Calculated properties

* Hf$_{2}$NS (P6$_{3}$/mmc, no. 194): isotropic Eliashberg theory in PBEsol isotropic Migdal–Eliashberg critical temperature 4.3 K
* Pb$_{2}$VO$_{8}$Se$_{2}$Cl (P2$_{1}$, no. 4): r2SCAN hydrostatic charge constant (d$_{h}$) 15.1 pC/N, minimum principal piezoelectric strain coefficient for a field along the polar axis -12.6 pC/N, largest shear component of the piezoelectric tensor d$_{ij}$ 24.2 pC/N, highest piezoelectric coupling k² for thickness-shear vibration 3.2 %
* BiTeO$_{3}$F (P2$_{1}$, no. 4): G0W0@r2SCAN (with r2SCAN's spin-orbit coupling added) calculated G0W0+SOC direct band gap 4.76 eV, calculated E$_{g}$,dir − E$_{g}$ (G0W0+SOC) 0.10 eV
* MnLaO$_{3}$ (Imma, no. 74): r2SCAN mass density 6.71 g/cm3, cohesive energy 6.14 eV/atom, electronic DOS g(E$_{F}$) 0.095 per eV per atom; vs measured: MnLaO3 (Pnma): density 6.84 g/cm³; MnLaO3 (perovskite, Pnma): cohesive energy 6.084 eV per atom
* ThPo (Pm$\bar{3}$m, no. 221): PBEsol electron-phonon-coupling-weighted log-average phonon energy 10.8 meV, λ⟨ω²⟩ 15 meV²
* KPt$_{7}$C$_{15}$N$_{15}$ (C2, no. 5): HSE06 calculated E$_{g}$ (direct) 4.19 eV
* Li$_{2}$GeO$_{3}$ (Cmc2$_{1}$, no. 36): the Bethe-Salpeter equation (on r2SCAN's bands) total oscillator strength f$_{tot}$ of the first bright exciton 0.37 per nm³, singlet–triplet energy gap ΔE$_{ST}$ 293.7 meV, oscillator strength f of the lowest-energy bright exciton, maximized over light polarization 1.1 per nm³, BSE-calculated electron–hole binding energy of the lowest-lying spin-singlet exciton 0.958 eV, energy offset ΔE of the lowest optically bright exciton from the lowest singlet state 0.000 meV, energy spacing from the lowest singlet exciton (S$_{1}$) to the first nondark one 0.000 meV
* Mg$_{2}$CaSb$_{2}$ (P$\bar{3}$m1, no. 164), carriers: electrons: a model fitted to full electron-phonon transport (PBEsol, on bands fitted to HSE06's) maximum n-type power factor (direction-averaged, from a model fitted to full matrix elements) 21 μW/(cm K²)
* Ga$_{4}$Ni$_{3}$Na$_{6}$K$_{2}$ (C2/m, no. 12): r2SCAN+rVV10 E$_{form}$ -0.1 eV/atom
* ZrPd2Ge2 (I4/mmm): r2SCAN E$_{form}$ -0.6 eV/atom
* MoNb$_{2}$B (Cmcm, no. 63): r2SCAN E$_{form}$ -0.5 eV/atom
* Y2MgGa2 (P4/mbm): r2SCAN mass density 4.87 g/cm3, formation energy ΔE$_{cp}$ relative to the most competing phases 20 meV atom⁻¹, cohesive energy 3.77 eV/atom, electronic DOS g(E$_{F}$) 0.56 per eV per atom
* LiZnVO₄ (Pc): G0W0@r2SCAN minimum direct gap from r²SCAN-based G₀W₀ 5.74 eV, lowest direct bandgap relative to the fundamental bandgap (one-shot GW from r2SCAN) 0.01 eV
* Na3Y(BO3)2 (P21/c): GW (G0W0@r2SCAN) calculated bandgap 7.0 eV
* HfLi$_{2}$F$_{6}$ (P$\bar{3}$1m, no. 162): r2SCAN mass density 5.20 g/cm3, formation energy ΔE$_{cp}$ relative to the most competing phases -15 meV atom⁻¹, cohesive energy 5.36 eV/atom
* MoGaB (Cmcm): PBEsol, quasi-harmonic to first order α$_{L}$ (directional mean, 300 K, PBEsol) 8.2 ×10⁻⁶ K⁻¹, average α$_{L}$ (PBEsol, 300–1000 K) 9.3 ×10⁻⁶ K⁻¹, average Grüneisen parameter at 300 K (PBEsol) 1.84, thermal pressure coefficient αK_T at 300 K (PBEsol) 5.39 MPa/K